Compound & Symmetry & Case & Functional & Remark & Result \\
\hline
V2WMo & Fm-3m & at 3 GPa & GGA-PBEsol & without LO-TO splitting & top optical phonon 301 cm-1 \\
SrAu2AlSn & Imm2 & - & r2SCAN+rVV10 & - & density of states within about 0.2 eV of the Fermi level 0.457 states/eV per atom \\